Calculated properties

formula & case & functional & remark & barrier to hop into a neighbouring Mo vacancy [eV] \\
\hline
Mo-site Y in amorphous MoN & mean of the per-site values & RPBE on r2SCAN geometries & not checked against measurements; a learned potential made the glass; other atoms move most in some hops; some hops don't start from their lowest state; the glass settled further at some sites; sites were chosen for an easy hop of the host's atom & 0.59 \\